Computed values

DFT-r2SCAN predicts that KNbO<sub>6</sub>Y<sub>2</sub> (C2/m) has an electrons per atom (filled shells, K 3p) of 5.9, a band centre from the valence band top (filled shells, K 3p) of -11.83 eV, an electrons per atom (filled shells, Y 4d) of 1.1, a band centre from the valence band top (filled shells, Y 4d) of -2.44 eV, an electrons per atom (filled shells, Nb 4d) of 2.6 and a band centre from the valence band top (filled shells, Nb 4d) of -3.47 eV.
DFT-r2SCAN predicts that BiO<sub>8</sub>TeY<sub>2</sub> (Cmmm) has an electrons per atom (filled shells, Te 5s) of 0.7, a band centre from the Fermi level (filled shells, Te 5s) of -10.15 eV, an electrons per atom (filled shells, Te 5p) of 1.2, a band centre from the Fermi level (filled shells, Te 5p) of -6.12 eV, an electrons per atom (filled shells, O 2p) of 5.0 and a band centre from the Fermi level (filled shells, O 2p) of -3.00 eV.
DFT-r2SCAN predicts that ordered Pd<sub>2</sub>Sn<sub>0.5</sub>Si<sub>0.5</sub> (Pnma) has an electrons per atom (filled shells, Pd 4d) of 9.3, a band centre from the Fermi level (filled shells, Pd 4d) of -3.44 eV, an electrons per atom (filled shells, Sn 5s) of 1.4, a band centre from the Fermi level (filled shells, Sn 5s) of -8.08 eV, an electrons per atom (filled shells, Sn 5p) of 2.6 and a band centre from the Fermi level (filled shells, Sn 5p) of -3.80 eV.
DFT-r2SCAN gives AgO<sub>6</sub>PdTe (P-31c) an electrons per atom (filled shells, Ag 4d) of 9.4, a band centre from the Fermi level (filled shells, Ag 4d) of -2.69 eV, an electrons per atom (filled shells, Pd 4d) of 7.8, a band centre from the Fermi level (filled shells, Pd 4d) of -4.07 eV, an electrons per atom (filled shells, Te 5s) of 0.8 and a band centre from the Fermi level (filled shells, Te 5s) of -9.99 eV.
DFT-r2SCAN gives NiPtSn<sub>2</sub>Zn<sub>3</sub> (P6<sub>3</sub>/mmc) an electrons per atom (filled shells, Ni 3d) of 9.1, a band centre from the Fermi level (filled shells, Ni 3d) of -1.97 eV, an electrons per atom (filled shells, Pt 5d) of 9.1, a band centre from the Fermi level (filled shells, Pt 5d) of -3.96 eV, an electrons per atom (filled shells, Zn 3d) of 10 and a band centre from the Fermi level (filled shells, Zn 3d) of -7.71 eV.
r²SCAN+rVV10 gives C<sub>8</sub>H<sub>14</sub>NO<sub>7</sub>V (P-1) an electrons per atom (filled shells, C 2p) of 2.6, a band centre from the valence band top (filled shells, C 2p) of -5.10 eV, an electrons per atom (filled shells, O 2p) of 4.7 and a band centre from the valence band top (filled shells, O 2p) of -3.13 eV.
DFT-r2SCAN predicts that GeLa<sub>5</sub>Pd<sub>2</sub> (I4/mcm) has an electrons per atom (filled shells, Ge 4s) of 1.4, a band centre from the Fermi level (filled shells, Ge 4s) of -8.01 eV, an electrons per atom (filled shells, Ge 4p) of 3.0 and a band centre from the Fermi level (filled shells, Ge 4p) of -1.83 eV.
DFT-r2SCAN gives Cl<sub>2</sub>O<sub>7</sub>Sm<sub>2</sub>Ta<sub>2</sub> (C2/m) an electrons per atom (filled shells, Sm 5d) of 1.2, a band centre from the valence band top (filled shells, Sm 5d) of -2.35 eV, an electrons per atom (filled shells, Ta 5d) of 2.3, a band centre from the valence band top (filled shells, Ta 5d) of -3.69 eV, an electrons per atom (filled shells, O 2p) of 4.9 and a band centre from the valence band top (filled shells, O 2p) of -2.18 eV.
DFT-r2SCAN gives Ac<sub>2</sub>O<sub>7</sub>Pb<sub>2</sub> (Fd-3m) an electrons per atom (filled shells, Pb 6s) of 1.0, a band centre from the valence band top (filled shells, Pb 6s) of -6.60 eV, an electrons per atom (filled shells, Pb 6p) of 0.9, a band centre from the valence band top (filled shells, Pb 6p) of -2.97 eV, an electrons per atom (filled shells, Ac 6d) of 1.0 and a band centre from the valence band top (filled shells, Ac 6d) of -2.06 eV.
DFT-r2SCAN predicts that As<sub>2</sub>Cu<sub>3</sub>Na<sub>2</sub>Rb (R-3m) has an electrons per atom (filled shells, As 4p) of 4.5 and a band centre from the valence band top (filled shells, As 4p) of -2.41 eV.
r²SCAN+rVV10 predicts that Sr3Pa2PuAs6 (C2/m) has an electrons per atom (filled shells, Pa 6d) of 2.8, an electrons per atom (filled shells, Pa 5f) of 1.6, a band centre from the Fermi level (filled shells, Pa 5f) of -1.46 eV, an electrons per atom (filled shells, Pu 6d) of 2.2, an electrons per atom (filled shells, Pu 5f) of 5.3 and a band centre from the Fermi level (filled shells, Pu 5f) of -1.20 eV.
DFT-r2SCAN predicts that Ni14GaP (P4/mmm) has an electrons per atom (filled shells, Ni 3d) of 8.8, a band centre from the Fermi level (filled shells, Ni 3d) of -2.29 eV, an electrons per atom (filled shells, Ga 4s) of 1.3, a band centre from the Fermi level (filled shells, Ga 4s) of -8.07 eV, an electrons per atom (filled shells, Ga 4p) of 2.7 and a band centre from the Fermi level (filled shells, Ga 4p) of -4.60 eV.
r²SCAN+rVV10 predicts that C<sub>3</sub>H<sub>7</sub>NO<sub>5</sub> (P2<sub>1</sub>/c) has an electrons per atom (filled shells, N 2p) of 4.2 and a band centre from the valence band top (filled shells, N 2p) of -6.73 eV.
r²SCAN+rVV10 gives Cl<sub>4</sub>Cs<sub>2</sub>I<sub>2</sub>Pd (I4/mmm) an electrons per atom (filled shells, Cs 5p) of 6.0, a band centre from the valence band top (filled shells, Cs 5p) of -7.01 eV, an electrons per atom (filled shells, Pd 4d) of 8.6, a band centre from the valence band top (filled shells, Pd 4d) of -2.57 eV, an electrons per atom (filled shells, I 5p) of 5.1 and a band centre from the valence band top (filled shells, I 5p) of -1.57 eV.
r²SCAN+U predicts that TlU(PO4)2 (P-3m1) has an electrons per atom (filled shells, U 5f) of 2.5, a band centre from the valence band top (filled shells, U 5f) of -1.56 eV, an electrons per atom (filled shells, P 3p) of 1.0, a band centre from the valence band top (filled shells, P 3p) of -4.85 eV, an electrons per atom (filled shells, O 2p) of 4.8 and a band centre from the valence band top (filled shells, O 2p) of -2.71 eV.
DFT-r2SCAN predicts that NiCuSi (P63/mmc) has an electrons per atom (filled shells, Ni 3d) of 9.0, a band centre from the Fermi level (filled shells, Ni 3d) of -2.77 eV, an electrons per atom (filled shells, Cu 3d) of 9.7, a band centre from the Fermi level (filled shells, Cu 3d) of -3.98 eV, an electrons per atom (filled shells, Si 3p) of 3.2 and a band centre from the Fermi level (filled shells, Si 3p) of -5.07 eV.